Simulation summary

r2SCAN meta-GGA gives substitutional magnesium on the copper site (Mg_Cu) in Al2Cu in I4/mcm, No. 140 a Bader charge of Mg of 1.51 e, a magnetic moment of Mg of 0.0 μB, a relaxation volume of 12.4 Å³, a shortest Mg-Cu distance of 2.41 Å and a shortest Mg-Al distance of 2.71 Å. r2SCAN on r2SCAN+rVV10 geometries gives a surface Mg atom (bonded to 5 O, and to F of the adsorbate; 2.2 Å below the adsorbate-free surface's top heavy atom) beside reacted F2 (split into 2 × F (on Mg)) on bare MgO(100) (coverage 0.71 per nm²) (remark: other products may be lower) a Bader charge of Mg (ground state) of 1.67 e and a Bader charge of Mg (with the core hole, counting its charge) of 2.30 e. r2SCAN meta-GGA gives interstitially incorporated Mg in amorphous Cu50Ta50 (relaxed from the largest voids, mean over sites) (remark: a learned potential made the glass) a Bader charge of Mg (at the easiest hop's saddle) of 1.53 e, a Bader volume of Mg (at the easiest hop's saddle) of 5.3 Å³, a magnetic moment of Mg (at the easiest hop's saddle) of 0.0 μB and a distance from Mg to its nearest atom (at the easiest hop's saddle) of 2.37 Å. r2SCAN meta-GGA gives interstitially incorporated Mg in amorphous Si2N2O (charge +2, mean over cells' lowest sites) (remark: a learned potential made the glass; the guest binds to a flaw of the glass in some cells) a Bader charge of Mg of 1.77 e and a net spin moment of 0 μB. r2SCAN meta-GGA gives interstitially incorporated Mg in amorphous LaAlO3 (charge 0, mean over cells' lowest sites) (remark: a learned potential made the glass; charge or spin leaves the guest in some cells) a Bader charge of Mg of 1.40 e and a net spin moment of 0 μB. r2SCAN meta-GGA predicts that substitutional Mg solute on the Cd site at the (0001) deformation fault (I2) in CdS in P63mc, No. 186 (charge 0) has a Bader charge of Mg (on the site nearest the fault plane) of 1.68 e, a distance from Mg to its nearest atom (on the site nearest the fault plane) of 2.463 Å, a Bader charge of Mg (far from the fault) of 1.68 e, a distance from Mg to its nearest atom (far from the fault) of 2.463 Å and a relaxation volume (far from the fault) of -5.7 Å³. r2SCAN meta-GGA gives Mg-for-Ti substitution in amorphous TiN (mean over sites) (remark: a learned potential made the glass) a Bader charge of Mg of 1.70 e, a Bader volume of Mg of 5.0 Å³, a magnetic moment of Mg of 0.0 μB and a distance from Mg to its nearest atom of 2.05 Å. r2SCAN meta-GGA predicts that Mg_Al at the (111) intrinsic stacking fault in AlAs in F-43m, No. 216 (charge -1) has a Bader charge of Mg (on the site nearest the fault plane) of 1.60 e, a distance from Mg to its nearest atom (on the site nearest the fault plane) of 2.56 Å, a Bader charge of Mg (far from the fault) of 1.60 e and a distance from Mg to its nearest atom (far from the fault) of 2.552 Å. r2SCAN meta-GGA gives cleavage through a sheet of Mg on Rh sites in the (111) plane of Rh in Fm-3m (4.0 Mg per nm² or 1 per 4 primitive cells of the plane, neutral cell, cut between atomic planes 2.19 Å apart, with Mg on the relaxed surface after cleaving) a Bader charge of Mg of 1.51 e, a shortest Mg-Rh distance of 2.707 Å and a height of Mg above the outermost host atom of 0.33 Å. r2SCAN (VASP) predicts that Mg_In at the (111) intrinsic stacking fault in InSb in F-43m, No. 216 (charge -1) has a Bader charge of Mg (on the site nearest the fault plane) of 1.5 e, a shortest Mg-Sb distance (on the site nearest the fault plane) of 2.802 Å, a displacement of Mg off its site (on the site nearest the fault plane) of 0.01 Å, a Bader charge of Mg (far from the fault) of 1.5 e, a shortest Mg-Sb distance (far from the fault) of 2.797 Å and a displacement of Mg off its site (far from the fault) of 0.01 Å. r2SCAN+rVV10 gives single Mg atom on freestanding pristine monolayer ZrS2 in the 1T phase (where it lands) a Bader charge of Mg of 1.68 e and a shortest Mg-S distance of 2.34 Å. r2SCAN meta-GGA gives the carbon–magnesium complex (C_Si–Mg_Si) in beta-Si3N4 (charge 0, atom: Mg with 4 N at 1.93 to 2.07 Å, part of the defect) a Bader charge of Mg (ground state) of 1.63 e.